Computed values

When Ag1 Fe4 Hf1 (F-43m) is calculated with r2SCAN, the formation energy is 0.0 eV per atom.
When Pd1 Y3 Zn3 (Imm2) is calculated with r2SCAN, the formation energy is -0.5 eV per atom.
When Ba5 In4 Po4 S7 (Imm2) is calculated with r²SCAN+rVV10, the formation energy is -1.5 eV per atom.
When Ce4 Ge6 Mg5 (Cmc21) is calculated with r2SCAN, the formation energy is -0.7 eV per atom.
We ran r²SCAN+rVV10 on Na3 Pb2 Se6 Ta1 (C2/m) and found that its formation energy is -1.0 eV per atom.
When Ce1 Rb3 S8 Sm3 (R-3m) is calculated with r²SCAN+rVV10, the formation energy is -2.1 eV per atom.
When O4 Pu1 Yb1 (R-3m) is calculated with r2SCAN, the formation energy is -3.3 eV per atom.
When Mo2OCl8 (C2/m) is calculated with r²SCAN+U+rVV10, the formation energy is -1.0 eV per atom.
When C7H4O2ClF (P-1) is calculated with r²SCAN+rVV10, the formation energy is -0.5 eV per atom.
We ran r²SCAN+rVV10 on Br7 Cs1 K2 Sn2 (Imm2) and found that its formation energy is -1.4 eV per atom.
We ran r²SCAN+rVV10 on C12H14Br2CuN2 (P21/c) and found that its formation energy is -0.1 eV per atom.
We ran r2SCAN on Fe4 Hf2 Si4 Zr1 (Immm) and found that its formation energy is -0.6 eV per atom.
We ran r²SCAN+rVV10 on Ba2 S5 Sn1 (P21/c) and found that its formation energy is -1.5 eV per atom.
We ran r2SCAN on La2 Rh1 Si1 (P21/m) and found that its formation energy is -0.8 eV per atom.
When Hg1 I2 Pb1 (R3m) is calculated with r²SCAN+rVV10, the formation energy is -0.5 eV per atom.
When Ba1 Np1 S4 Tl1 (I4mm) is calculated with r²SCAN+rVV10, the formation energy is -1.5 eV per atom.
We ran r2SCAN on Ce2 O6 Pa1 (Immm) and found that its formation energy is -3.9 eV per atom.
We ran r2SCAN on K2 O8 Pd1 Se2 (P-1) and found that its formation energy is -1.1 eV per atom.
When Sn7 Y3 (Cmmm) is calculated with r2SCAN, the formation energy is -0.5 eV per atom.
When Ba1 C2 Ni1 O6 (R-3) is calculated with r²SCAN+U, the formation energy is -2.0 eV per atom.
We ran r2SCAN on Ca2ScGaO (P4/mmm) and found that its formation energy is -1.5 eV per atom.
We ran r²SCAN+rVV10 on N3 O9 Yb1 (P21/c) and found that its formation energy is -1.0 eV per atom.
We ran r2SCAN on Al2 Nb1 Ti1 (I-4m2) and found that its formation energy is -0.4 eV per atom.
Experimentally, Bi2(SO4)3 (phase not stated) has a formation enthalpy of -2544.3 kJ/mol (298 K). We ran r2SCAN on Bi2(SO4)3 (C2/c) and found that its formation energy is -1.4 eV per atom.